DFT results

crystal; space group; system; theory; remark; vacuum work function [eV]
hexagonal Al₅Si; P-62m; (10-10) slab, 8.4 Å slab; hybrid DFT (HSE06); -; 4.21
Sc₄Pt₂CuZn; -; (11-20) slab, approximately 9 Å thick, {110} in cubic notation, with gold replacing the outermost copper; DFT-PBEsol; -; 3.69
tetragonal TiCu₈; I4/mmm; (110) slab, 10.9 Å slab; OFR2; -; 4.43
SrCa₄Mg; -; (110) slab, around 8 Å in thickness, indices relative to the ordered structure's axes, outermost Ca exchanged for Cd; rMS-RPBEl; -; 2.87
orthorhombic LaFeAl₄; Pmma; (001) slab, 6.9 Å slab; r²SCAN+SOC; -; 3.01
Ru3CuAl8; Immm; (010) surface, 8.3 Å film; DFT-PBEsol; doubtful; 3.31
cubic Rb₂TaCl₆; Fm-3m; (111) slab, 23.0 Å slab; TASK; -; 2.92
tetragonal Sc₃Ni₂Ga; P4/mmm; (101) slab, 12.0 Å slab; DFT (LDA); -; 3.83